Simulation summary

Crystal & Space group & System & Method & Remark & Result \\
\hline
Pb(BF$_{4}$)F & #113 & - & HSE06 hybrid DFT & - & theoretical band gap 6.51 eV \\
Cs$_{3}$Mn$_{2}$As$_{2}$F$_{13}$ & #12 & - & r²SCAN+U & - & theoretical band gap 3.39 eV \\
CsPbBiF$_{6}$ & #156 & - & PBE0 & - & net moment 0.00 μB per atom \\
CaMgFeF$_{6}$ & #149 & - & r2SCAN meta-GGA & the magnetic order is undecided & largest atomic moment 3.43 μB; magnetisation 0.40 T; lead of parallel spins over the best other order 0.0 meV per magnetic atom \\
LiVIr$_{2}$ & #225 & - & r2SCAN meta-GGA & - & energy of formation -0.56 eV per atom \\
Cs$_{2}$TeI$_{5}$Br & #107 & - & r²SCAN+rVV10 & - & net moment 0.00 μB per atom \\
Na$_{3}$Pt & #193 & - & DFT (PBE) & - & net moment 0.00 μB per atom \\
ZrMn$_{4}$Ga$_{2}$Sn & #139 & - & r²SCAN+rVV10 & - & net moment 1.55 μB per atom \\
rubidium tin iodide & #62 & - & DFT (PBE) & - & density 4.32 g/cm³; energy above competing phases -7 meV/atom; cohesive energy 2.51 eV/atom \\
TiSnS3 & C2/m & - & r²SCAN+rVV10 & - & density 3.89 g/cm³; cohesive energy 4.60 eV/atom \\
Rb$_{2}$LiMoCl$_{6}$ & #166 & - & r²SCAN+U+rVV10 & - & largest atomic moment 2.13 μB; magnetisation 0.00 T; lead of parallel spins over the best other order -2 meV per magnetic atom \\
KPt$_{4}$Ge$_{2}$ & #166 & spin-unpolarized & r2SCAN meta-GGA & - & energy of formation -0.45 eV per atom \\